Computed values

Crystal & System & Theory & Remark & Co 2p3/2 binding energy shift relative to the substrate peak [eV] \\
\hline
uncovered (0001) face of cobalt & surface Co atom (bonded to 9 Co, and to Cl of the adsorbate; level with the adsorbate-free surface's top heavy atom; one of 3 alike) beside the adsorbed product of the step SiCl4 → SiCl3* + Cl*, surface coverage 1.19 nm⁻² & PBEsol ΔSCF on r2SCAN+rVV10 geometries & its lab check passed, but had no case like this; the product may have lower forms; about the mean of a spin-split line & -0.23 \\